First-principles data

Q: What does GGA-PBEsol give for a Zn_Co center in cubic Ba₂CoO₆Pt (Fm3̄m) (substitution level 1/4) (remark: not the ground state)?
A: The ΔE_sub is -0.62 eV.

Q: What does rev-vdW-DF2 give for Sb substituting for Te (site 2 of 2) in Pt3SSe3Te2 (Cm) (1 in 12) (remark: doubtful: it includes the strain energy of another functional's geometry)?
A: The ΔE_sub is -0.04 eV.

Task: estimate the GGA-PBEsol result for a P_C center in alpha-titanium aluminum carbide 312 (substitution level 1/16).
Answer: ΔE_sub 0.97 eV

Q: What does MS0 give for a Zr_Sc center (site 2 of 3) in monoclinic ordered YSc₁.₅Al₀.₅N₃ (C2) (substitution level 1/12) (remark: doubtful: it includes the strain energy of another functional's geometry)?
A: The ΔE_sub is 0.14 eV.

Task: estimate the PET-OMat-S+D3(BJ) (machine-learned potential) result for a Cd_Ga center (site 3 of 4) in monoclinic ordered GaP₀.₁₂₅As₀.₈₇₅ (P2) (substitution level 1/16).
Answer: ΔE_sub 0.89 eV

Q: What does HSE give for a Pd_Au center in trigonal AuGa₂Pt (P3̄m1) (substitution level 1/9)?
A: The ΔE_sub is -0.99 eV.

Q: What does HSE give for a P_Ge center in rutile germanium dioxide (substitution level 1/16) (remark: doubtful: it includes the strain energy of another functional's geometry)?
A: The ΔE_sub is 2.15 eV.

Q: What does optB88-vdW give for Pb substituting for Ga (site 2 of 4) in In2Ga4P5As (P3m1) (1 in 16) (remark: doubtful: it includes the strain energy of another functional's geometry)?
A: The ΔE_sub is 1.77 eV.

Task: estimate the HSE result for a Cd_W center in delta-tungsten mononitride (substitution level 1/18).
Answer: ΔE_sub 0.19 eV

Q: What does BLYP give for a W_Sn center in L12 Ni₃Sn (Pm3̄m) (substitution level 1/8) (remark: doubtful: it includes the strain energy of another functional's geometry)?
A: The ΔE_sub is -0.31 eV.

Task: estimate the r²SCAN result for a B_C center in monoclinic CFeGaMn₂ (P2/m) (substitution level 1/6).
Answer: ΔE_sub 0.11 eV

Task: estimate the HSE result for a Pt_Ni center in monoclinic Ni₂PdSe₂ (C2/m) (substitution level 1/16) (remark: doubtful: it includes the strain energy of another functional's geometry).
Answer: ΔE_sub 0.30 eV

Task: estimate the rMS-RPBEl result for Br substituting for Cl (1-fold site) in K2NbCl6 (P4/mnc) (1 in 24) (remark: doubtful: it includes the strain energy of another functional's geometry).
Answer: ΔE_sub 0.41 eV

Task: estimate the AM05 result for a Mg_In center (next to 2 As and 2 P) in triclinic As₃Ga₄In₂P₃ (P1) (substitution level 1/4) (remark: doubtful: it includes the strain energy of another functional's geometry).
Answer: ΔE_sub -0.04 eV

Task: estimate the HSE result for a Si_P center in triclinic LiMnO₅P (P1̄) (substitution level 1/4).
Answer: ΔE_sub 0.79 eV

Task: estimate the r²SCAN result for a Bi_Nb center in orthorhombic potassium niobate (substitution level 1/6).
Answer: ΔE_sub 7.71 eV

Task: estimate the PET-MAD-S 1.6 (machine-learned potential) result for a Pt_Ir center (11-fold site) in rhombohedral Ir₃Mg₂Ta₂ (R3̄m) (substitution level 1/12).
Answer: ΔE_sub -0.25 eV

Q: What does vdW-DF2 give for Cd substituting for Bi (8-fold site) in MgLa3Bi5 (P63/mcm) (1 in 20) (remark: doubtful: it includes the strain energy of another functional's geometry)?
A: The ΔE_sub is 0.00 eV.

Q: What does HSE give for Sc substituting for Hf in HfPtNiZn (I-4m2) (1 in 8)?
A: The ΔE_sub is -0.35 eV.

Task: estimate the GGA-PBEsol result for a Bi_Pb center in orthorhombic BrClPb (Pnma) (substitution level 1/8) (remark: doubtful: it relaxed to a cell whose proportions differ from the given one's by over 8%).
Answer: ΔE_sub 1.97 eV

Q: What does GGA-PBEsol give for a Lu_Sc center in rhombohedral AlMn₃Sc₂ (R3̄m) (substitution level 1/8)?
A: The ΔE_sub is 0.35 eV.

Task: estimate the LDA result for an I_Te center (site 2 of 2) in monoclinic Pb₄Se₂SnTe₃ (C2/m) (substitution level 1/9) (remark: doubtful: it includes the strain energy of another functional's geometry).
Answer: ΔE_sub -0.32 eV

Task: estimate the LDA result for a Cd_Al center in tetragonal AlHO₃Sr₂ (I4mm) (substitution level 1/9) (remark: doubtful: it includes the strain energy of another functional's geometry).
Answer: ΔE_sub 7.62 eV

Task: estimate the optB88-vdW result for a Nb_Mo center (site 3 of 3) in monoclinic ordered W₀.₂₅Mo₀.₇₅S₀.₅Te₁.₅ (Pm) (substitution level 1/6) (remark: doubtful: it includes the strain energy of another functional's geometry).
Answer: ΔE_sub -1.02 eV